Computed values

When RuNiGeSi in Pmn21 is calculated with SevenNet-l3i5 (machine-learned potential), the bulk modulus is 179 GPa.
We ran PBEsol on orthorhombic TiNbO₄ in Cmmm, no. 65 and found that its volume is 11.0 Å³/atom.
When WMoO6 in P21/m (P21/m order with 33% unlike pairs) is calculated with HSE06 (remark: doubtful: it includes the strain energy of another functional's geometry), the energy relative to the P21/m order with 0% unlike pairs is -0.239 meV/atom.
When GeSiC2 in P-6m2 (at 6 GPa) is calculated with GFN1-xTB (tight binding), the calculated band gap is 1.97 eV.